DFT results

DFT (r2SCAN) run on Ni₃PtCr(100) surface [C2/m], 6.3 Å slab (remark: doubtful) finished: near-Fermi-level density of states (DOS, window half-width ≈ 0.2 eV) = 1.346 states/eV per atom